DFT results

| crystal | space group | system | method | remark | result |
|---|---|---|---|---|---|
| Bi2Sb2STe5 | Pm, No. 6 | bromine replacing sulfur, 1 in 4 | r2SCAN+D3(BJ) | - | lattice parameter along the a axis 7.411 Å; length of lattice vector b 4.355 Å; lattice constant c 10.54 Å; average nearest-neighbor distance at the 3-coordinate dopant site 3.124 Å; relative change in mean atomic volume 0.979 % |
| BiSbSeTe2 | R3m, No. 160 | two-dimensional structure, 1 layer | r2SCAN+D3(BJ) | doubtful | electron affinity χ 4.33 eV |